DFT-r2SCAN gives tetragonal Ba$_{2}$Pt$_{2}$InSnGe$_{4}$ (P4mm) (superlattice period 1 + 1) a D$_{calc}$ of 8.396 g cm⁻³, a nearest-neighbor distance averaged over all atoms of 2.772 Å, a lattice constant a of 4.715 Å, a c lattice constant of 10.58 Å, an average distance from Sn to its 5 nearest neighbors of 2.818 Å and an average distance from In to its 5 nearest neighbors of 2.834 Å.
DFT-r2SCAN gives cubic Hf$_{4}$C (Pm$\bar{3}$m) a density of states within about 0.4 eV of the Fermi energy of 1.128 states/eV per atom.
DFT (LDA) gives rhombohedral Ti$_{3}$V$_{3}$MoFe (R$\bar{3}$) (superlattice period 2 + 2) a density of states within about 0.4 eV of the Fermi energy of 1.253 states/eV per atom.
DFT-r2SCAN predicts that orthorhombic La$_{2}$Y$_{2}$GePTe$_{2}$ (Cmmm) (superlattice period 1 + 1) has a density of states within about 0.4 eV of the Fermi energy of 0.279 states/eV per atom.